r²SCAN run on InGaZnO4 in a low-density amorphous state at 5.53 g/cm³, O atom (bonded to 2 In and 1 Ga; 3.33 Å from the defect) at an O vacancy holding one H (charge +1; as H on metal; the missing O was bonded to 1 In, 1 Ga and 2 Zn; nearest metals Ga at 1.9 Å, Zn at 2.0 Å, In at 2.3 Å, Zn at 2.6 Å and Ga at 3.5 Å) (remark: such values missed their lab check; a learned potential made the glass) finished: C_Q(¹⁷O) = 4.42 MHz, ηQ = 0.35